Compound	Space group	Functional	Result
Mg4Ag	I4/mmm	r²SCAN	Ag 4d projected DOS at the Fermi level (states/eV per Ag atom) 0.024
In4Sn2Bi5	C2/m	r2SCAN+rVV10	In 5s projected DOS at the Fermi level (states/eV per In atom) 0.11; In 5p projected DOS at the Fermi level (states/eV per In atom) 0.22; Sn 5s projected DOS at the Fermi level (states/eV per Sn atom) 0.080; Sn 5p projected DOS at the Fermi level (states/eV per Sn atom) 0.28; Bi 6s projected DOS at the Fermi level (states/eV per Bi atom) 0.037; Bi 6p projected DOS at the Fermi level (states/eV per Bi atom) 0.42
Sr2MgPt3Sn4	P-4m2	r²SCAN	Sr 4d projected DOS at the Fermi level (states/eV per Sr atom) 0.41; Pt 5d projected DOS at the Fermi level (states/eV per Pt atom) 0.30; Sn 5s projected DOS at the Fermi level (states/eV per Sn atom) 0.046; Sn 5p projected DOS at the Fermi level (states/eV per Sn atom) 0.52
La2Co3Ru	Cm	r²SCAN	La 5d projected DOS at the Fermi level (states/eV per La atom) 0.42; La 4f projected DOS at the Fermi level (states/eV per La atom) 0.089; Co 3d projected DOS at the Fermi level (states/eV per Co atom) 0.70; Ru 4d projected DOS at the Fermi level (states/eV per Ru atom) 0.61